LiNiVO4 [P4_122, tetragonal], gap: HSE06, wavelength: 589, thickness: 500
functional: r2SCAN+U with independent particles and HSE06's gap, where absorption reaches 1 per μm
remark: by direct transitions alone, 0.10 eV above the indirect gap
E(α = 1 μm⁻¹): 3.91 eV

AlP [Pbca], gap: HSE06, wavelength: 589, thickness: 500
functional: r2SCAN with independent particles and HSE06's gap, where absorption reaches 1 per μm
remark: 0.71 eV above the gap
E(α = 1 μm⁻¹): 3.44 eV